Relaxed structures from a DFT study of a Ga vacancy near the interface of pseudomorphic Al0.5Ga0.5N on GaN(0001)

They can include metastable forms and reference structures, such as a clean host or a free molecule. Learned potentials proposed many of the starting structures, and made any amorphous part.

A periodic cell (Al40Ga119N160, charge +3), relaxed in r2SCAN:
319
Lattice="12.7344 0 0 0 11.0283 0 0 0 25.6158" pbc="T T T"
N 0 1.834 0.736
N 3.179 1.831 0.689
N 6.365 1.834 0.736
N 9.546 1.833 0.691
N 1.588 4.59 0.69
N 4.774 4.593 0.735
N 7.954 4.59 0.689
N 11.142 4.592 0.734
N 3.183 7.349 0.738
N 6.362 7.347 0.69
N 9.549 7.348 0.734
N 12.731 7.347 0.691
N 1.592 10.105 0.738
N 4.77 10.102 0.692
N 7.957 10.104 0.735
N 11.139 10.102 0.69
Ga 4.767 0.911 1.344
Ga 11.134 0.912 1.342
Ga 3.175 3.669 1.34
Ga 9.542 3.67 1.343
Ga 1.584 6.426 1.344
Ga 7.951 6.426 1.342
Ga 6.359 9.183 1.344
Ga 12.726 9.183 1.344
Ga 1.594 0.918 1.356
Ga 7.961 0.918 1.354
Ga 0.002 3.676 1.353
Ga 6.37 3.676 1.353
Ga 4.778 6.432 1.357
Ga 11.144 6.432 1.354
Ga 3.186 9.189 1.359
Ga 9.553 9.188 1.354
N 1.59 0.921 3.318
N 4.771 0.918 3.311
N 7.958 0.921 3.313
N 11.137 0.919 3.306
N 3.179 3.676 3.304
N 6.367 3.679 3.313
N 9.546 3.678 3.307
N 12.732 3.68 3.312
N 1.588 6.433 3.31
N 4.773 6.436 3.318
N 7.955 6.433 3.306
N 11.14 6.435 3.313
N 3.182 9.193 3.322
N 6.362 9.191 3.31
N 9.549 9.191 3.314
N 12.73 9.191 3.31
Ga 3.182 1.843 3.933
Ga 6.366 1.841 3.929
Ga 9.549 1.841 3.933
Ga 12.728 1.841 3.928
Ga 1.589 4.595 3.932
Ga 4.772 4.594 3.929
Ga 7.957 4.598 3.937
Ga 11.138 4.597 3.932
Ga 3.18 7.353 3.934
Ga 6.368 7.353 3.932
Ga 9.547 7.352 3.933
Ga 12.729 7.353 3.932
Ga 1.587 10.111 3.933
Ga 4.775 10.111 3.938
Ga 7.957 10.111 3.93
Ga 11.139 10.112 3.933
N 6.367 1.849 5.899
N 9.548 1.846 5.9
N 12.728 1.849 5.898
N 3.181 1.851 5.903
N 1.589 4.599 5.901
N 4.772 4.599 5.899
N 7.955 4.604 5.905
N 11.139 4.603 5.903
N 3.18 7.359 5.914
N 6.367 7.357 5.901
N 9.547 7.356 5.904
N 12.728 7.356 5.9
N 1.587 10.116 5.914
N 4.774 10.116 5.916
N 7.956 10.116 5.901
N 11.138 10.116 5.902
Ga 1.585 0.937 6.505
Ga 4.776 0.937 6.506
Ga 7.957 0.927 6.515
Ga 11.138 0.928 6.515
Ga 3.181 3.689 6.523
Ga 6.364 3.686 6.521
Ga 9.548 3.684 6.519
Ga 12.729 3.686 6.521
Ga 1.58 6.434 6.507
Ga 4.78 6.434 6.507
Ga 7.957 6.44 6.526
Ga 11.137 6.439 6.524
Ga 3.18 9.199 6.513
Ga 6.373 9.19 6.513
Ga 9.547 9.194 6.518
Ga 12.722 9.19 6.511
N 1.584 0.947 8.485
N 4.777 0.946 8.484
N 7.955 0.931 8.489
N 11.14 0.931 8.487
N -0.001 3.695 8.498
N 3.181 3.697 8.502
N 6.36 3.696 8.499
N 9.547 3.689 8.488
N 1.58 6.437 8.483
N 4.779 6.437 8.486
N 7.95 6.448 8.502
N 11.142 6.447 8.503
N 3.179 9.207 8.537
N 6.374 9.189 8.496
N 9.546 9.197 8.492
N 12.719 9.189 8.492
Ga 3.178 7.324 9.039
Ga 1.547 10.145 9.042
Ga 4.811 10.145 9.045
Ga 3.182 1.859 9.095
Ga 6.374 1.861 9.104
Ga 9.549 1.854 9.103
Ga 12.719 1.861 9.104
Ga 1.587 4.609 9.121
Ga 4.773 4.609 9.125
Ga 7.961 4.608 9.11
Ga 11.135 4.606 9.112
Ga 0.001 7.352 9.119
Ga 6.359 7.352 9.124
Ga 9.546 7.36 9.115
Ga 7.964 10.123 9.102
Ga 11.13 10.125 9.098
N 3.184 1.855 11.068
N 6.363 1.864 11.08
N 9.551 1.854 11.072
N 12.729 1.863 11.08
N 1.603 4.637 11.109
N 4.758 4.638 11.119
N 7.958 4.612 11.077
N 11.139 4.608 11.083
N 0.032 7.353 11.116
N 3.175 7.37 11.054
N 6.327 7.352 11.124
N 9.544 7.356 11.092
N 1.562 10.139 11.077
N 4.792 10.141 11.081
N 7.952 10.122 11.077
N 11.142 10.124 11.071
Ga 3.177 9.22 11.251
Ga 7.961 0.94 11.688
Ga 11.136 0.937 11.699
Ga 1.586 0.96 11.669
Ga 4.777 0.96 11.684
Ga -0.001 3.707 11.696
Ga 3.179 3.685 11.714
Ga 6.365 3.709 11.694
Ga 9.546 3.69 11.709
Ga 7.947 6.438 11.717
Ga 11.146 6.439 11.706
Ga 4.715 6.469 11.748
Ga 6.38 9.194 11.688
Ga 9.548 9.198 11.68
Ga 12.71 9.193 11.682
Ga 1.637 6.464 11.753
N 1.63 0.946 13.634
N 9.583 9.201 13.64
N 4.755 0.923 13.661
N 11.118 0.913 13.677
N 7.987 0.952 13.652
N 3.154 3.613 13.682
N 0.061 3.745 13.657
N 9.517 3.682 13.682
N 6.37 3.751 13.655
N 7.865 6.436 13.688
N 11.233 6.468 13.665
N 6.345 9.173 13.661
N 12.695 9.169 13.662
N 1.843 6.469 13.819
N 4.495 6.521 13.813
Al 3.191 1.824 14.28
Ga 6.405 1.91 14.279
Al 9.553 1.86 14.264
Ga 12.706 1.9 14.279
Al 1.653 4.562 14.303
Ga 4.719 4.569 14.312
Al 7.952 4.617 14.272
Ga 11.147 4.612 14.286
N 3.193 7.221 14.341
Ga 9.552 7.349 14.277
Al 0.062 7.371 14.298
Al 6.302 7.38 14.297
Ga 8.016 10.125 14.276
Al 11.099 10.12 14.261
Ga 1.288 10.284 14.363
Al 5.108 10.305 14.362
N 3.213 7.259 15.911
N 4.743 10.069 16.121
N 11.112 10.074 16.145
N 0.034 1.833 16.223
N 3.152 1.791 16.157
N 6.395 1.833 16.224
N 9.518 1.807 16.151
N 1.563 4.525 16.168
N 4.806 4.559 16.239
N 7.923 4.561 16.157
N 11.176 4.596 16.232
N 6.328 7.317 16.157
N 12.71 7.317 16.159
N 9.581 7.355 16.222
N 1.621 10.104 16.196
N 7.985 10.111 16.221
Al 4.798 6.374 16.749
Al 3.19 9.148 16.693
Al 1.602 0.927 16.828
Ga 4.762 0.925 16.839
Al 7.97 0.91 16.812
Ga 11.128 0.903 16.818
Ga 3.176 3.638 16.841
Al 6.384 3.656 16.82
Ga 9.543 3.659 16.817
Al 12.729 3.655 16.82
Ga 1.571 6.371 16.765
Ga 7.959 6.407 16.815
Al 11.141 6.414 16.808
Ga 6.385 9.149 16.836
Ga 12.696 9.15 16.838
Al 9.556 9.174 16.811
N 4.789 6.44 18.632
N 3.218 9.157 18.586
N 1.628 0.911 18.692
N 7.991 0.922 18.69
N 0.033 3.674 18.695
N 6.4 3.676 18.696
N 1.573 6.399 18.71
N 11.177 6.437 18.687
N 9.584 9.195 18.689
N 4.739 0.873 18.761
N 11.11 0.883 18.759
N 3.151 3.629 18.77
N 9.517 3.642 18.761
N 7.922 6.398 18.756
N 6.333 9.154 18.755
N 12.702 9.155 18.758
Al 9.544 1.821 19.348
Al 1.586 4.571 19.338
Ga 4.781 4.583 19.341
Al 7.954 4.575 19.348
Ga 3.189 7.331 19.334
Al 6.352 7.325 19.329
Al 12.731 7.326 19.333
Ga 1.609 10.081 19.329
Al 4.759 10.073 19.321
Ga 0.003 1.823 19.357
Al 3.176 1.812 19.358
Ga 6.378 1.823 19.358
Ga 11.147 4.582 19.351
Ga 9.556 7.34 19.35
Ga 7.969 10.101 19.354
Al 11.132 10.093 19.35
N 3.146 1.801 21.231
N 9.513 1.802 21.228
N 1.555 4.565 21.218
N 7.921 4.56 21.227
N 6.322 7.313 21.21
N 12.702 7.314 21.213
N 4.727 10.066 21.203
N 11.106 10.073 21.228
N 0.031 1.839 21.299
N 6.393 1.839 21.299
N 4.803 4.604 21.287
N 11.172 4.599 21.297
N 3.212 7.356 21.276
N 9.579 7.356 21.295
N 1.629 10.106 21.276
N 7.984 10.111 21.297
Al 1.595 0.903 21.877
Ga 4.762 0.892 21.877
Al 7.962 0.908 21.882
Ga 11.13 0.899 21.883
Al 0.004 3.666 21.877
Ga 3.172 3.659 21.876
Al 6.369 3.666 21.877
Ga 9.539 3.657 21.88
Ga 1.581 6.413 21.877
Al 4.777 6.422 21.875
Ga 7.944 6.414 21.875
Al 11.146 6.422 21.875
Al 3.186 9.175 21.877
Ga 6.35 9.167 21.87
Al 9.553 9.178 21.88
Ga 12.726 9.167 21.872
N 1.625 0.925 23.764
N 4.738 0.885 23.826
N 7.992 0.93 23.768
N 11.106 0.889 23.831
N 3.147 3.646 23.826
N 9.514 3.647 23.83
N 0.035 3.687 23.765
N 6.398 3.687 23.765
N 1.557 6.405 23.826
N 4.806 6.445 23.762
N 7.92 6.405 23.826
N 11.178 6.445 23.763
N 3.217 9.199 23.763
N 6.327 9.16 23.822
N 9.584 9.201 23.767
N 12.7 9.16 23.823
Ga 0.004 1.831 24.401
Al 3.178 1.825 24.407
Ga 6.369 1.831 24.401
Al 9.545 1.828 24.411
Al 1.587 4.584 24.409
Ga 4.778 4.589 24.401
Al 7.952 4.585 24.407
Ga 11.146 4.589 24.4
Ga 3.186 7.345 24.405
Al 6.36 7.341 24.408
Ga 9.553 7.345 24.4
Al 12.729 7.341 24.409
Ga 1.595 10.101 24.404
Al 4.769 10.096 24.41
Ga 7.96 10.102 24.401
Al 11.137 10.098 24.408

A periodic cell (Al40Ga119N160, charge +1), relaxed in r2SCAN:
319
Lattice="12.7344 0 0 0 11.0283 0 0 0 25.6158" pbc="T T T"
N 3.179 1.834 0.688
N 6.366 1.837 0.735
N 9.546 1.835 0.689
N 12.733 1.836 0.732
N 1.587 4.591 0.684
N 4.774 4.594 0.732
N 7.954 4.591 0.688
N 11.14 4.593 0.731
N 6.362 7.349 0.687
N 12.73 7.348 0.684
N 3.182 7.351 0.73
N 9.548 7.351 0.732
N 1.591 10.108 0.73
N 4.771 10.106 0.687
N 7.958 10.109 0.735
N 11.137 10.106 0.687
Ga 1.594 0.919 1.349
Ga 4.767 0.913 1.34
Ga 11.134 0.913 1.339
Ga 0.001 3.676 1.348
Ga 3.175 3.67 1.336
Ga 9.541 3.671 1.34
Ga 1.583 6.427 1.335
Ga 4.777 6.434 1.35
Ga 7.95 6.427 1.339
Ga 11.144 6.433 1.347
Ga 3.185 9.19 1.349
Ga 6.359 9.185 1.338
Ga 12.726 9.185 1.334
Ga 7.961 0.92 1.354
Ga 6.369 3.677 1.352
Ga 9.553 9.191 1.351
N 1.588 0.917 3.306
N 4.768 0.915 3.302
N 7.955 0.917 3.31
N 11.134 0.914 3.3
N 3.177 3.669 3.297
N 6.363 3.673 3.309
N 9.541 3.672 3.301
N 12.728 3.671 3.303
N 1.583 6.427 3.297
N 4.771 6.43 3.307
N 7.95 6.427 3.3
N 11.136 6.43 3.303
N 3.18 9.188 3.307
N 6.361 9.186 3.3
N 9.547 9.188 3.307
N 12.726 9.187 3.295
Ga 3.178 1.834 3.933
Ga 6.36 1.835 3.931
Ga 9.546 1.836 3.933
Ga 12.727 1.833 3.928
Ga 1.586 4.587 3.924
Ga 4.768 4.589 3.926
Ga 7.953 4.592 3.935
Ga 11.135 4.591 3.926
Ga 3.176 7.347 3.924
Ga 6.363 7.349 3.93
Ga 9.543 7.347 3.927
Ga 12.725 7.35 3.923
Ga 1.584 10.105 3.924
Ga 4.772 10.106 3.93
Ga 7.954 10.106 3.929
Ga 11.138 10.106 3.93
N 3.176 1.83 5.897
N 6.359 1.835 5.896
N 9.544 1.836 5.894
N 12.727 1.829 5.89
N 1.583 4.579 5.882
N 4.767 4.587 5.89
N 7.948 4.591 5.898
N 11.133 4.589 5.887
N 3.172 7.345 5.889
N 6.36 7.35 5.892
N 9.538 7.347 5.888
N 12.717 7.35 5.88
N 1.583 10.105 5.887
N 4.771 10.106 5.892
N 7.953 10.107 5.893
N 11.136 10.105 5.891
Ga 1.582 0.912 6.518
Ga 4.769 0.914 6.519
Ga 7.953 0.918 6.517
Ga 11.134 0.914 6.517
Ga 3.175 3.67 6.516
Ga 6.357 3.672 6.523
Ga 9.543 3.674 6.52
Ga 12.721 3.667 6.514
Ga 1.568 6.419 6.488
Ga 4.769 6.425 6.503
Ga 7.95 6.429 6.519
Ga 11.129 6.426 6.513
Ga 3.175 9.189 6.501
Ga 6.364 9.187 6.513
Ga 9.545 9.184 6.514
Ga 12.726 9.184 6.512
N 1.549 6.407 8.434
N 1.583 0.908 8.491
N 4.769 0.909 8.488
N 7.952 0.923 8.482
N 11.133 0.913 8.478
N 3.177 3.667 8.483
N 6.352 3.672 8.498
N 9.537 3.676 8.482
N 12.716 3.662 8.475
N 4.767 6.425 8.472
N 7.943 6.43 8.486
N 11.121 6.425 8.473
N 3.177 9.186 8.47
N 6.367 9.19 8.481
N 9.547 9.183 8.477
N 12.73 9.184 8.476
Ga 3.133 7.322 9.018
Ga 3.176 1.829 9.105
Ga 6.359 1.831 9.112
Ga 9.549 1.84 9.106
Ga 12.72 1.83 9.11
Ga 1.572 4.582 9.097
Ga 4.759 4.592 9.103
Ga 7.951 4.593 9.111
Ga 11.131 4.591 9.111
Ga 9.538 7.346 9.111
Ga 12.714 7.34 9.096
Ga 6.357 7.355 9.095
Ga 1.583 10.095 9.096
Ga 4.775 10.099 9.093
Ga 7.965 10.113 9.096
Ga 11.138 10.105 9.101
N 3.085 7.294 10.943
N 1.577 4.562 11.041
N 12.701 7.348 11.04
N 3.182 1.821 11.074
N 6.35 1.834 11.085
N 9.556 1.849 11.067
N 12.73 1.816 11.075
N 4.749 4.615 11.114
N 7.942 4.597 11.078
N 11.132 4.59 11.073
N 9.52 7.347 11.075
N 6.34 7.368 11.082
N 1.605 10.075 11.102
N 4.779 10.083 11.082
N 7.981 10.129 11.055
N 11.148 10.109 11.062
Ga 4.678 6.484 11.562
Ga 3.181 9.081 11.556
Ga 1.586 0.899 11.678
Ga 4.763 0.898 11.704
Ga 7.971 0.936 11.69
Ga 11.134 0.912 11.709
Ga 3.147 3.663 11.691
Ga 6.354 3.681 11.686
Ga 9.544 3.683 11.714
Ga 12.725 3.667 11.702
Ga 7.932 6.433 11.708
Ga 11.127 6.431 11.705
Ga 6.419 9.22 11.701
Ga 9.56 9.187 11.689
Ga 12.718 9.16 11.686
Ga 1.531 6.395 11.751
N 4.651 7.483 13.391
N 4.025 8.568 13.387
N 1.618 0.89 13.646
N 8.023 0.989 13.647
N 1.411 6.317 13.61
N 9.612 9.203 13.644
N 4.737 0.848 13.683
N 11.104 0.891 13.684
N 3.12 3.598 13.669
N 0.013 3.655 13.654
N 6.375 3.7 13.653
N 9.502 3.686 13.682
N 7.857 6.432 13.679
N 11.123 6.458 13.656
N 12.681 9.149 13.662
N 6.539 9.295 13.68
Al 3.165 1.765 14.281
Ga 6.396 1.803 14.286
Al 9.568 1.879 14.272
Ga 12.698 1.856 14.291
Al 1.56 4.629 14.259
Al 7.947 4.619 14.279
Ga 11.145 4.611 14.271
Al 0.023 7.295 14.256
Ga 9.543 7.356 14.285
Al 6.465 7.533 14.313
Al 4.98 10.104 14.313
Al 11.119 10.103 14.271
Ga 8.087 10.188 14.305
Ga 4.727 4.245 14.398
Ga 1.289 10.221 14.4
N 0.037 1.847 16.239
N 3.157 1.815 16.163
N 9.528 1.829 16.163
N 6.402 1.859 16.232
N 1.555 4.566 16.155
N 4.806 4.61 16.233
N 7.925 4.583 16.164
N 11.173 4.613 16.23
N 6.338 7.349 16.156
N 12.695 7.328 16.154
N 9.573 7.374 16.237
N 1.629 10.126 16.239
N 4.759 10.091 16.156
N 11.123 10.088 16.161
N 8.017 10.146 16.256
N 3.232 7.379 16.354
Al 1.604 0.937 16.837
Ga 4.771 0.914 16.829
Al 7.982 0.935 16.826
Ga 11.139 0.913 16.824
Al 0.007 3.688 16.808
Ga 3.133 3.677 16.839
Al 6.396 3.681 16.832
Ga 9.553 3.681 16.817
Ga 7.953 6.433 16.825
Al 11.155 6.435 16.804
Ga 1.642 6.46 16.752
Al 4.742 6.478 16.799
Al 3.208 9.137 16.803
Ga 12.714 9.142 16.84
Ga 6.382 9.198 16.843
Al 9.569 9.192 16.825
N 1.63 0.944 18.709
N 7.999 0.946 18.708
N 0.034 3.693 18.697
N 6.408 3.695 18.705
N 4.843 6.438 18.704
N 11.177 6.455 18.696
N 3.224 9.244 18.706
N 9.595 9.212 18.708
N 4.752 0.906 18.771
N 11.113 0.9 18.773
N 3.156 3.658 18.774
N 9.521 3.661 18.769
N 1.55 6.406 18.762
N 7.934 6.417 18.771
N 6.343 9.176 18.778
N 12.709 9.172 18.777
Al 1.583 4.605 19.34
Al 7.96 4.596 19.35
Ga 11.155 4.604 19.345
Al 0.007 7.337 19.34
Ga 3.192 7.355 19.285
Ga 0.008 1.848 19.352
Al 3.185 1.837 19.354
Ga 6.381 1.845 19.358
Al 9.552 1.841 19.35
Ga 4.789 4.606 19.354
Al 6.368 7.345 19.352
Ga 9.567 7.355 19.351
Ga 1.61 10.114 19.356
Al 4.771 10.111 19.354
Ga 7.978 10.118 19.355
Al 11.145 10.108 19.353
N 3.151 1.816 21.237
N 9.518 1.819 21.236
N 1.558 4.571 21.231
N 7.925 4.575 21.235
N 6.338 7.335 21.238
N 12.699 7.332 21.232
N 4.747 10.092 21.238
N 11.11 10.09 21.237
N 0.033 1.856 21.305
N 6.401 1.857 21.308
N 4.809 4.61 21.307
N 11.175 4.614 21.301
N 3.219 7.372 21.277
N 9.584 7.371 21.305
N 1.623 10.129 21.308
N 7.995 10.13 21.307
Al 1.598 0.921 21.879
Ga 4.769 0.914 21.882
Al 7.967 0.923 21.88
Ga 11.136 0.914 21.879
Al 0.007 3.68 21.875
Ga 3.174 3.672 21.876
Al 6.373 3.68 21.88
Ga 9.545 3.673 21.877
Ga 1.592 6.432 21.859
Al 4.776 6.44 21.866
Ga 7.952 6.429 21.879
Al 11.151 6.436 21.875
Al 3.191 9.186 21.866
Ga 6.362 9.186 21.879
Al 9.559 9.193 21.878
Ga 12.728 9.182 21.876
N 1.628 0.939 23.769
N 4.741 0.899 23.835
N 7.995 0.939 23.771
N 11.107 0.898 23.832
N 0.035 3.696 23.767
N 3.149 3.655 23.831
N 6.403 3.696 23.771
N 9.516 3.655 23.831
N 1.558 6.413 23.822
N 7.924 6.412 23.833
N 4.81 6.454 23.762
N 11.178 6.453 23.767
N 3.22 9.209 23.762
N 6.334 9.17 23.833
N 9.586 9.21 23.769
N 12.7 9.169 23.831
Ga 0.005 1.84 24.398
Al 3.18 1.836 24.407
Ga 6.372 1.84 24.401
Al 9.547 1.836 24.408
Al 1.588 4.594 24.401
Ga 4.779 4.599 24.395
Al 7.955 4.592 24.407
Ga 11.147 4.597 24.397
Al 6.362 7.349 24.404
Al 12.733 7.348 24.401
Ga 3.187 7.353 24.392
Ga 9.556 7.354 24.398
Ga 1.598 10.11 24.394
Al 4.771 10.105 24.405
Ga 7.964 10.111 24.4
Al 11.139 10.106 24.406

A periodic cell (Al40Ga119N160, charge +1), relaxed in r2SCAN:
319
Lattice="12.7344 0 0 0 11.0283 0 0 0 25.6158" pbc="T T T"
N 0.003 1.837 0.727
N 3.183 1.835 0.682
N 6.368 1.836 0.732
N 9.549 1.834 0.685
N 1.592 4.592 0.682
N 4.777 4.594 0.73
N 7.957 4.592 0.686
N 11.146 4.594 0.729
N 0 7.349 0.682
N 6.365 7.349 0.685
N 3.186 7.351 0.73
N 9.553 7.35 0.73
N 1.595 10.107 0.728
N 4.774 10.105 0.685
N 7.96 10.107 0.731
N 11.142 10.104 0.682
Ga 4.769 0.913 1.346
Ga 11.138 0.914 1.341
Ga 3.178 3.671 1.345
Ga 9.545 3.672 1.343
Ga 1.586 6.428 1.344
Ga 7.952 6.428 1.346
Ga 6.361 9.184 1.347
Ga 12.729 9.185 1.343
Ga 1.598 0.92 1.355
Ga 7.963 0.92 1.357
Ga 0.006 3.678 1.354
Ga 6.371 3.677 1.358
Ga 4.78 6.434 1.358
Ga 11.148 6.435 1.355
Ga 3.189 9.191 1.358
Ga 9.556 9.191 1.356
N 1.588 0.925 3.309
N 4.766 0.922 3.306
N 7.951 0.924 3.313
N 11.133 0.923 3.3
N 3.175 3.681 3.305
N 6.359 3.683 3.314
N 9.539 3.681 3.303
N 12.73 3.683 3.309
N 1.583 6.437 3.303
N 4.769 6.44 3.313
N 7.946 6.438 3.306
N 11.136 6.44 3.31
N 3.179 9.196 3.312
N 6.356 9.193 3.307
N 9.543 9.196 3.311
N 12.725 9.193 3.302
Ga 3.177 1.845 3.946
Ga 6.357 1.845 3.944
Ga 9.543 1.844 3.94
Ga 12.726 1.843 3.936
Ga 1.585 4.602 3.946
Ga 4.766 4.603 3.945
Ga 7.95 4.602 3.947
Ga 11.133 4.6 3.937
Ga 3.174 7.357 3.943
Ga 9.539 7.356 3.94
Ga 12.728 7.357 3.944
Ga 1.583 10.114 3.939
Ga 4.768 10.115 3.948
Ga 7.947 10.113 3.943
Ga 11.135 10.114 3.94
Ga 6.357 7.358 3.951
N 3.171 1.853 5.906
N 6.349 1.854 5.907
N 9.534 1.85 5.899
N 12.719 1.85 5.895
N 1.58 4.61 5.905
N 4.759 4.615 5.908
N 7.94 4.609 5.909
N 11.126 4.606 5.896
N 3.167 7.366 5.903
N 6.345 7.365 5.914
N 9.53 7.362 5.902
N 12.72 7.362 5.902
N 1.577 10.121 5.899
N 4.76 10.121 5.909
N 7.937 10.119 5.906
N 11.126 10.12 5.898
Ga 1.576 0.932 6.528
Ga 4.76 0.93 6.539
Ga 7.941 0.932 6.532
Ga 11.127 0.931 6.525
Ga 3.171 3.693 6.54
Ga 6.345 3.694 6.542
Ga 9.534 3.689 6.53
Ga 12.718 3.69 6.527
Ga 1.579 6.449 6.542
Ga 7.937 6.448 6.542
Ga 11.124 6.445 6.529
Ga 3.166 9.202 6.537
Ga 6.346 9.201 6.548
Ga 9.533 9.201 6.53
Ga 12.719 9.203 6.529
Ga 4.751 6.451 6.551
N 1.572 0.94 8.489
N 4.755 0.932 8.504
N 7.934 0.938 8.495
N 11.12 0.936 8.483
N 3.17 3.703 8.503
N 6.333 3.705 8.512
N 9.526 3.695 8.49
N 12.714 3.697 8.486
N 11.114 6.45 8.489
N 1.577 6.459 8.505
N 4.733 6.465 8.525
N 7.921 6.455 8.508
N 3.158 9.211 8.5
N 6.335 9.203 8.519
N 9.524 9.206 8.492
N 12.713 9.208 8.487
Ga 3.163 1.862 9.116
Ga 6.344 1.861 9.123
Ga 9.532 1.856 9.114
Ga 12.711 1.858 9.111
Ga 1.57 4.618 9.124
Ga 7.938 4.613 9.125
Ga 11.12 4.612 9.12
Ga 9.523 7.368 9.122
Ga 12.709 7.369 9.12
Ga 1.568 10.13 9.121
Ga 4.738 10.124 9.144
Ga 7.934 10.127 9.122
Ga 11.121 10.127 9.11
Ga 4.745 4.633 9.153
Ga 3.144 7.395 9.172
Ga 6.329 7.365 9.151
N 3.167 1.871 11.075
N 6.343 1.875 11.088
N 9.53 1.857 11.073
N 12.703 1.86 11.07
N 1.573 4.618 11.073
N 7.937 4.616 11.087
N 11.116 4.611 11.081
N 6.304 7.361 11.143
N 9.508 7.366 11.086
N 12.702 7.371 11.067
N 1.553 10.145 11.077
N 4.734 10.132 11.121
N 7.926 10.127 11.088
N 11.113 10.127 11.068
N 4.738 4.668 11.151
N 3.122 7.439 11.167
Ga 7.94 0.944 11.697
Ga 11.12 0.932 11.705
Ga 1.563 0.956 11.688
Ga 4.753 0.956 11.702
Ga 3.149 3.702 11.719
Ga 6.342 3.716 11.714
Ga 9.53 3.691 11.715
Ga 12.715 3.697 11.702
Ga 7.923 6.446 11.723
Ga 11.117 6.451 11.703
Ga 6.337 9.213 11.713
Ga 9.528 9.206 11.698
Ga 12.703 9.202 11.695
Ga 1.547 6.452 11.774
Ga 4.671 6.513 11.775
Ga 3.118 9.277 11.867
N 1.617 0.95 13.642
N 4.747 0.94 13.676
N 11.095 0.893 13.673
N 7.979 0.952 13.656
N 0.005 3.659 13.657
N 3.143 3.662 13.691
N 6.373 3.735 13.675
N 9.501 3.665 13.685
N 1.423 6.32 13.66
N 7.876 6.424 13.695
N 11.133 6.459 13.659
N 6.309 9.178 13.688
N 9.571 9.213 13.657
N 12.718 9.174 13.662
N 4.614 6.547 13.946
Ga 1.687 10.073 14.143
Al 1.56 4.585 14.236
Al 0.006 7.343 14.227
Al 11.154 10.107 14.247
Al 4.807 10.178 14.231
Al 3.167 1.841 14.251
Al 9.551 1.843 14.258
Ga 12.72 1.816 14.262
Ga 6.377 1.862 14.277
Ga 4.739 4.533 14.349
Al 7.953 4.603 14.276
Ga 11.141 4.598 14.261
Al 6.396 7.401 14.33
Ga 9.538 7.359 14.272
Ga 7.969 10.13 14.273
N 3.57 7.285 14.537
N 3.47 7.254 15.906
N 3.164 1.795 16.145
N 1.584 4.537 16.144
N 12.725 7.324 16.135
N 1.668 10.078 16.142
N 4.76 10.069 16.105
N 11.129 10.074 16.144
N 0.045 1.823 16.223
N 6.417 1.825 16.232
N 9.532 1.805 16.154
N 7.944 4.56 16.17
N 11.192 4.597 16.226
N 6.404 7.322 16.193
N 9.607 7.359 16.23
N 8.006 10.113 16.228
N 4.84 4.532 16.273
Ga 1.526 6.351 16.739
Al 3.217 9.19 16.71
Al 1.613 0.884 16.761
Ga 4.779 0.905 16.795
Al 7.987 0.904 16.802
Ga 11.147 0.895 16.798
Al 0.009 3.642 16.789
Ga 3.184 3.628 16.822
Al 6.417 3.629 16.825
Ga 9.567 3.653 16.805
Al 4.923 6.331 16.804
Ga 8.013 6.404 16.828
Al 11.163 6.417 16.788
Ga 0.017 9.177 16.762
Ga 6.391 9.179 16.812
Al 9.579 9.18 16.796
N 3.247 9.151 18.599
N 1.649 0.9 18.658
N 4.758 0.869 18.745
N 8.013 0.92 18.691
N 0.057 3.674 18.679
N 6.428 3.668 18.707
N 1.604 6.401 18.685
N 4.836 6.426 18.669
N 11.204 6.435 18.679
N 9.606 9.193 18.686
N 12.728 9.157 18.724
N 11.128 0.882 18.754
N 3.169 3.627 18.765
N 9.541 3.639 18.761
N 7.955 6.393 18.773
N 6.355 9.155 18.755
Ga 0.03 1.815 19.322
Al 3.191 1.801 19.327
Ga 6.393 1.811 19.343
Al 9.566 1.818 19.336
Al 1.608 4.567 19.317
Ga 4.804 4.565 19.341
Al 7.98 4.569 19.347
Ga 11.172 4.58 19.332
Al 0.02 7.338 19.304
Ga 3.222 7.327 19.319
Al 6.391 7.332 19.334
Ga 9.588 7.342 19.34
Ga 1.624 10.08 19.304
Al 4.785 10.075 19.313
Ga 7.991 10.098 19.34
Al 11.16 10.09 19.323
N 3.16 1.798 21.213
N 9.53 1.801 21.224
N 1.571 4.566 21.204
N 7.939 4.557 21.231
N 6.345 7.315 21.218
N 12.723 7.314 21.195
N 4.745 10.066 21.201
N 11.126 10.071 21.213
N 0.05 1.839 21.281
N 6.408 1.835 21.295
N 4.82 4.597 21.29
N 11.19 4.598 21.288
N 3.231 7.353 21.268
N 9.601 7.356 21.293
N 1.646 10.105 21.264
N 8.004 10.111 21.293
Al 1.61 0.901 21.859
Ga 4.775 0.892 21.865
Al 7.977 0.906 21.872
Ga 11.15 0.898 21.864
Al 0.02 3.664 21.86
Ga 3.185 3.654 21.861
Al 6.386 3.661 21.872
Ga 9.559 3.655 21.872
Ga 1.598 6.413 21.863
Al 4.795 6.42 21.867
Ga 7.967 6.413 21.87
Al 11.167 6.421 21.861
Ga 0.009 9.168 21.855
Al 3.201 9.174 21.863
Ga 6.369 9.17 21.864
Al 9.572 9.179 21.868
N 1.636 0.926 23.751
N 4.747 0.886 23.819
N 8.002 0.93 23.762
N 11.117 0.89 23.819
N 3.155 3.646 23.816
N 9.526 3.648 23.825
N 0.046 3.687 23.753
N 6.41 3.686 23.762
N 1.567 6.404 23.815
N 4.818 6.445 23.757
N 7.932 6.405 23.824
N 11.191 6.446 23.754
N 3.227 9.199 23.753
N 6.338 9.162 23.819
N 9.595 9.202 23.759
N 12.71 9.16 23.812
Ga 0.014 1.831 24.392
Al 3.186 1.826 24.4
Ga 6.378 1.831 24.398
Al 9.556 1.827 24.404
Al 1.596 4.584 24.401
Ga 4.786 4.588 24.396
Al 7.963 4.585 24.405
Ga 11.158 4.59 24.394
Al 0.006 7.342 24.401
Ga 3.196 7.346 24.397
Al 6.371 7.342 24.404
Ga 9.565 7.346 24.395
Ga 1.605 10.101 24.394
Al 4.778 10.097 24.404
Ga 7.971 10.103 24.397
Al 11.148 10.099 24.4
